Calculated properties

In3AlSbN3 (Pmm2)
functional: HSE
bulk modulus: 107 GPa

AgInSn (I4mm)
functional: r²SCAN
Drude plasma energy (mean over directions): 8.918 eV
Drude plasma energy (in the basal plane): 9.409 eV
Drude plasma energy (along c): 7.844 eV
resistivity times mean free path, ρλ (mean over directions): 8.278 10⁻¹⁶ Ω m²
resistivity times mean free path, ρλ (in the basal plane): 7.606 10⁻¹⁶ Ω m²
resistivity times mean free path, ρλ (along c): 10.05 10⁻¹⁶ Ω m²

Li2Ga2Se3Te (C2), (010) in-plane biaxial strain of +1%
functional: GGA-PBEsol
energy relative to the unstrained cell: 0.774 meV/atom
mean in-plane stress, positive in tension: 0.502 GPa

Hf3RuZn2 (P4/mmm)
functional: vdW-DF2
formation energy: -0.38 eV/atom

Al7P2As3Sb2 (R3m)
functional: GGA-PBEsol
theoretical band gap: 0.32 eV

PbHg3ZnTe5 (R3m), lattice fixed to that of CdHg3ZnTe5
functional: r²SCAN
mean distance to the nearest neighbour: 2.760 Å
mean distance from the Pb site to its 4 nearest neighbours: 3.068 Å

Ag2ZnSnS3Se (P1)
functional: HSE
volume: 24.1 Å³/atom

MgGeN2 (R-3m), [11-20] axis strained by +1%, remaining dimensions unchanged
functional: GGA-PBEsol
energy relative to the unstrained cell: 1.229 meV/atom
uniaxial stress, positive in tension: 4.366 GPa

BeZnS2 (R3m), (0001) in-plane biaxial strain of -1.6%
functional: r²SCAN
lattice constant a: 3.572 Å
lattice constant c: 18.01 Å
density: 3.466 g/cm³
mean distance to the nearest neighbour: 2.153 Å
shortest distance from Zn to its first shell of neighbours: 2.267 Å
longest distance from Zn to its first shell of neighbours: 2.309 Å

MgIn2S4 (P-42m)
functional: PET-MAD-S 1.6 (machine-learned potential)
shear modulus (Hill average): 18.71 GPa
Young's modulus (Hill average): 48.39 GPa
elastic constant C11: 54.07 GPa
elastic constant C12: 37.79 GPa
elastic constant C13: 29.66 GPa
elastic constant C33: 50.41 GPa

Zr3NbC2N2 (P-6m2)
functional: GGA-PBEsol
density of states within about 0.2 eV of the Fermi level: 0.365 states/eV per atom
shear modulus (Hill average): 160.4 GPa
Young's modulus (Hill average): 400.4 GPa
elastic constant C11: 494.6 GPa
elastic constant C12: 152.9 GPa
elastic constant C13: 138.8 GPa

InGeTe3 (P-31m)
functional: TPSS
theoretical band gap: 0.56 eV

MgAl2Se4 (I-4)
functional: SOGGA
volume: 24.7 Å³/atom

LaYSe3 (Fdd2)
functional: r²SCAN
formation energy: -2.22 eV/atom

YCu3Al2 (Cmmm)
functional: PET-MAD-S 1.6 (machine-learned potential)
shear modulus (Hill average): 66.88 GPa
Young's modulus (Hill average): 165.0 GPa
Poisson's ratio (Hill average): 0.234
longitudinal speed of sound in a polycrystal: 5.715 km/s
transverse speed of sound in a polycrystal: 3.370 km/s
elastic Debye temperature: 444.2 K

BaZn (Pm-3m)
functional: BEEF-vdW
formation energy: -0.26 eV/atom

Zn4SeS3Br4 (P1)
functional: r2SCAN+D3(BJ)
theoretical band gap: 2.40 eV

HfV3C4 (Pmm2)
functional: HSE
theoretical band gap: 0.00 eV

TaPt (P4/nmm), (100) in-plane biaxial strain of +3%
functional: HSE
remark: without LO-TO splitting
highest zone-center phonon frequency: 187 cm-1

Mg2Hf2AsP3 (Pm)
functional: GGA-PBEsol
density of states within about 0.4 eV of the Fermi level: 0.192 states/eV per atom
shear modulus (Hill average): 51.41 GPa
Young's modulus (Hill average): 130.2 GPa
highest zone-centre vibration of the computed cell: 326.9 cm⁻¹
energy of mixing from MgHfAs2 and MgHfP2 in the R-3m structure: 2.909 meV/atom
Poisson's ratio (Hill average): 0.267

ZnLa2N2 (I4/mmm)
functional: PET-MAD-S 1.6 (machine-learned potential)
shear modulus (Hill average): 73.58 GPa
Young's modulus (Hill average): 179.8 GPa
elastic constant C11: 175.2 GPa
elastic constant C12: 83.19 GPa
elastic constant C13: 60.46 GPa
elastic constant C33: 211.3 GPa

SnS2 (I4/mcm)
functional: SOGGA
density of states within about 0.4 eV of the Fermi level: 0.077 states/eV per atom

NbTaSi2C4 (P3m1)
functional: HSEsol
theoretical band gap: 0.00 eV

Rh2AgGa3 (P4/mmm)
functional: HSE
remark: doubtful: it relaxed to a cell whose proportions differ from the given one's by over 8%
volume: 14.9 Å³/atom